Simulation summary

Q: What does DFT (r2SCAN) give for SrCa3Au (Cm)?
A: The V/N is 37.2 Å³/atom.

Task: estimate the r2SCAN+U result for Na2CoO3 (C2/m).
Answer: V/N 10.1 Å³/atom

Task: estimate the DFT (r2SCAN) result for NbFe3 (Fm-3m).
Answer: V/N 13.1 Å³/atom

Task: estimate the DFT (r2SCAN) result for Mg4IrPtAl2 (P-6m2).
Answer: V/N 17.6 Å³/atom